{"compound": "the gas-phase dissociative ionization e⁻ + SnO(OH)2 → Sn(OH)2⁺ + O + 2 e⁻", "method": "CCSD(T)//ωB97X-D3(BJ)", "remark": "not checked against measurements", "thermochemical reaction threshold ΔE(0 K) [eV]": 12.06}
{"compound": "gas-phase dissociative ionization e⁻ + HfCp2(OH)2 → HfCp(OH)2⁺ + Cp + 2 e⁻", "method": "PBE0-D3(BJ)//ωB97X-D3(BJ)", "remark": "not checked against measurements", "thermochemical reaction threshold ΔE(0 K) [eV]": 9.44}
{"compound": "gas-phase ion-pair formation e⁻ + InF3(NHMe2) → InF2(NHMe2)⁺ + F⁻ + e⁻", "method": "B2GP-PLYP-D3(BJ)//ωB97X-D3(BJ)", "remark": "not checked against measurements", "thermochemical reaction threshold ΔE(0 K) [eV]": 8.68}
{"compound": "the gas-phase dissociative electron attachment e⁻ + V(NMe2) → V⁻ + NMe2", "method": "ωB97M-V//ωB97X-D3(BJ)", "remark": "not checked against measurements", "thermochemical reaction threshold ΔE(0 K) [eV]": 2.33}
{"compound": "the gas-phase dissociative ionization e⁻ + RuH2(PF3)4 → RuH(PF3)4⁺ + H + 2 e⁻", "method": "ωB97M-V//ωB97X-D3(BJ)", "remark": "not checked against measurements", "thermochemical reaction threshold ΔE(0 K) [eV]": 10.49}
{"compound": "gas-phase dissociative electron attachment e⁻ + HfCl(NMe2) → HfCl⁻ + NMe2", "method": "CCSD(T)//ωB97X-D3(BJ)", "remark": "not checked against measurements; the spin-orbit correction may lower a closed shell slightly too much", "thermochemical reaction threshold ΔE(0 K) [eV]": 3.80}
{"compound": "neutral loss of OH on electron ionization of gaseous CO(OH)₂ (products: HOCO⁺ + OH + 2 e⁻)", "system": "parent molecule: carbonic acid", "method": "PBE0-D3(BJ)//ωB97X-D3(BJ)", "thermochemical reaction threshold ΔE(0 K) [eV]": 12.83}
{"compound": "EI fragmentation SbCl₂(SH) + e⁻ → [SH]⁺ + SbCl₂ + 2e⁻ (gas phase)", "method": "ωB97M-V//ωB97X-D3(BJ)", "remark": "not checked against measurements", "thermochemical reaction threshold ΔE(0 K) [eV]": 12.94}
{"compound": "electron-impact dissociative attachment of SiF₃(OCH₂CF₃) gas forming SiF₂(OCH₂CF₃) and F⁻", "method": "r2SCAN-D4//ωB97X-D3(BJ)", "remark": "not checked against measurements", "thermochemical reaction threshold ΔE(0 K) [eV]": 3.54}
{"compound": "dissociative ionization of gas-phase IrFCl by electron impact to give IrF⁺ + Cl + 2e⁻", "method": "r2SCAN-D4//ωB97X-D3(BJ)", "remark": "not checked against measurements", "thermochemical reaction threshold ΔE(0 K) [eV]": 13.76}
{"compound": "electron-impact dissociative attachment of SiFBr₃ gas forming SiBr₃ and F⁻", "method": "r2SCAN-D4//ωB97X-D3(BJ)", "remark": "not checked against measurements", "thermochemical reaction threshold ΔE(0 K) [eV]": 2.93}
{"compound": "gas-phase dissociative electron attachment e⁻ + PH2(OEt) → PH(OEt) + H⁻", "method": "r2SCAN-D4//ωB97X-D3(BJ)", "remark": "not checked against measurements", "thermochemical reaction threshold ΔE(0 K) [eV]": 2.48}